Mg2PdIn [P63/mmc] by r2SCAN meta-GGA => interband contribution to ε2 at 3 eV 13, interband contribution to ε2 at 5 eV 3.7
Ti3V3N [Fd-3m] by r2SCAN meta-GGA => interband contribution to ε2 at 3 eV 16, interband contribution to ε2 at 5 eV 7.7
orthorhombic La6PdAg5 intermetallic [Cmmm] by r2SCAN meta-GGA => interband contribution to ε2 at 0.5 eV 42, interband contribution to ε2 at 0.75 eV 26, interband contribution to ε2 at 1 eV 20, interband contribution to ε2 at 1.25 eV 17, interband contribution to ε2 at 1.5 eV 14, interband contribution to ε2 at 2 eV 10
hexagonal CaZnPb intermetallic [P63mc] by r2SCAN meta-GGA => interband contribution to ε2 at 0.5 eV 1.6, interband contribution to ε2 at 0.75 eV 7.9, interband contribution to ε2 at 1 eV 14, interband contribution to ε2 at 1.25 eV 19, interband contribution to ε2 at 1.5 eV 23, interband contribution to ε2 at 2 eV 48
CaPd6As4 [P-6m2] by r2SCAN meta-GGA => interband contribution to ε2 at 3 eV 11, interband contribution to ε2 at 5 eV 7.1
monoclinic titanium nickel phosphide (Ti3Ni7P4) [C2/m] by r2SCAN meta-GGA => interband contribution to ε2 at 0.5 eV 53, interband contribution to ε2 at 0.75 eV 40, interband contribution to ε2 at 1 eV 37, interband contribution to ε2 at 1.25 eV 28, interband contribution to ε2 at 1.5 eV 25, interband contribution to ε2 at 2 eV 23
tetragonal Hf3Cu2 intermetallic [I4/mmm] by r2SCAN meta-GGA => interband contribution to ε2 at 3 eV 15, interband contribution to ε2 at 5 eV 7.7
tetragonal Fe2RhAu intermetallic [P4/mmm] by r2SCAN meta-GGA => interband contribution to ε2 at 0.5 eV 28, interband contribution to ε2 at 0.75 eV 20, interband contribution to ε2 at 1 eV 21, interband contribution to ε2 at 1.25 eV 22, interband contribution to ε2 at 1.5 eV 30, interband contribution to ε2 at 2 eV 27
orthorhombic calcium magnesium silicide (CaMgSi2) [Pnma] by r2SCAN meta-GGA => interband contribution to ε2 at 3 eV 17, interband contribution to ε2 at 5 eV 7.4
tetragonal yttrium rhodium telluride (Y5RhTe4) [I4/mmm] by r2SCAN+rVV10 => interband contribution to ε2 at 3 eV 11, interband contribution to ε2 at 5 eV 8.7
hexagonal CaAu2Zn3 intermetallic [P6/mmm] by r2SCAN meta-GGA => interband contribution to ε2 at 3 eV 6.4, interband contribution to ε2 at 5 eV 6.0
orthorhombic Sc5Ru6Al intermetallic [Immm] by r2SCAN meta-GGA => interband contribution to ε2 at 3 eV 14, interband contribution to ε2 at 5 eV 14
tetragonal Mg3Au12In intermetallic [P4/mmm] by r2SCAN meta-GGA => interband contribution to ε2 at 3 eV 8.1, interband contribution to ε2 at 5 eV 4.5
La2NiAu [P21/m] by r2SCAN meta-GGA => interband contribution to ε2 at 3 eV 12, interband contribution to ε2 at 5 eV 5.1
TaRh6In5 [Cmmm] by r2SCAN meta-GGA => interband contribution to ε2 at 3 eV 14, interband contribution to ε2 at 5 eV 8.8
trigonal strontium yttrium gold germanide (SrYAu2Ge2) [P-3m1] by r2SCAN meta-GGA => interband contribution to ε2 at 0.5 eV 25, interband contribution to ε2 at 0.75 eV 20, interband contribution to ε2 at 1 eV 34, interband contribution to ε2 at 1.25 eV 31, interband contribution to ε2 at 1.5 eV 29, interband contribution to ε2 at 2 eV 10
orthorhombic Y3Mg3Zn8 intermetallic [Immm] by r2SCAN meta-GGA => interband contribution to ε2 at 3 eV 10, interband contribution to ε2 at 5 eV 6.0
ScHfRh2 [Fm-3m] by r2SCAN meta-GGA => interband contribution to ε2 at 0.5 eV 60, interband contribution to ε2 at 0.75 eV 22, interband contribution to ε2 at 1 eV 9.9, interband contribution to ε2 at 1.25 eV 8.9, interband contribution to ε2 at 1.5 eV 11, interband contribution to ε2 at 2 eV 8.4
cubic Hf [Im-3m] by r2SCAN meta-GGA => interband contribution to ε2 at 3 eV 8.2, interband contribution to ε2 at 5 eV 8.6
monoclinic Ge1 Si1 Ti1 [C2/c] by r2SCAN meta-GGA => interband contribution to ε2 at 3 eV 22, interband contribution to ε2 at 5 eV 19
Ti6NiRh [I4/mmm] by r2SCAN meta-GGA => interband contribution to ε2 at 0.5 eV 87, interband contribution to ε2 at 0.75 eV 63, interband contribution to ε2 at 1 eV 46, interband contribution to ε2 at 1.25 eV 41, interband contribution to ε2 at 1.5 eV 33, interband contribution to ε2 at 2 eV 19
ScCoSi2 [Cmcm] by r2SCAN meta-GGA => interband contribution to ε2 at 0.5 eV 17, interband contribution to ε2 at 0.75 eV 22, interband contribution to ε2 at 1 eV 24, interband contribution to ε2 at 1.25 eV 22, interband contribution to ε2 at 1.5 eV 22, interband contribution to ε2 at 2 eV 19
orthorhombic Ca2Zn2Sn intermetallic [Cmmm] by r2SCAN meta-GGA => interband contribution to ε2 at 3 eV 9.8, interband contribution to ε2 at 5 eV 4.8
monoclinic Sr2Au2Zn3 intermetallic [C2/m] by r2SCAN meta-GGA => interband contribution to ε2 at 0.5 eV 54, interband contribution to ε2 at 0.75 eV 51, interband contribution to ε2 at 1 eV 42, interband contribution to ε2 at 1.25 eV 31, interband contribution to ε2 at 1.5 eV 20, interband contribution to ε2 at 2 eV 14
rhombohedral ordered ScMg1.5Zn1.5 [R3m] by r2SCAN meta-GGA => interband contribution to ε2 at 0.5 eV 29, interband contribution to ε2 at 0.75 eV 21, interband contribution to ε2 at 1 eV 35, interband contribution to ε2 at 1.25 eV 33, interband contribution to ε2 at 1.5 eV 19, interband contribution to ε2 at 2 eV 17
HfPtAl [P-62m] by r2SCAN meta-GGA => interband contribution to ε2 at 3 eV 15, interband contribution to ε2 at 5 eV 9.3
rhombohedral Ba2CuAu6Ga intermetallic [R-3m] by r2SCAN meta-GGA => interband contribution to ε2 at 3 eV 7.7, interband contribution to ε2 at 5 eV 5.0
tetragonal ordered Ta0.5Nb0.5Zn [P4/mmm] by r2SCAN meta-GGA => interband contribution to ε2 at 3 eV 21, interband contribution to ε2 at 5 eV 6.1
orthorhombic Mg5Pd intermetallic [Pmma] by r2SCAN meta-GGA => interband contribution to ε2 at 0.5 eV 111, interband contribution to ε2 at 0.75 eV 54, interband contribution to ε2 at 1 eV 39, interband contribution to ε2 at 1.25 eV 32, interband contribution to ε2 at 1.5 eV 30, interband contribution to ε2 at 2 eV 12
tetragonal NiCuZnGa intermetallic [P4mm] by r2SCAN meta-GGA => interband contribution to ε2 at 0.5 eV 34, interband contribution to ε2 at 0.75 eV 35, interband contribution to ε2 at 1 eV 13, interband contribution to ε2 at 1.25 eV 6.4, interband contribution to ε2 at 1.5 eV 5.9, interband contribution to ε2 at 2 eV 7.9
tetragonal SrIrSn5 intermetallic [P4/mmm] by r2SCAN meta-GGA => interband contribution to ε2 at 0.5 eV 70, interband contribution to ε2 at 0.75 eV 55, interband contribution to ε2 at 1 eV 47, interband contribution to ε2 at 1.25 eV 36, interband contribution to ε2 at 1.5 eV 29, interband contribution to ε2 at 2 eV 25
hexagonal zirconium niobium germanide (Zr3Nb2Ge3) [P63/mcm] by r2SCAN meta-GGA => interband contribution to ε2 at 3 eV 14, interband contribution to ε2 at 5 eV 12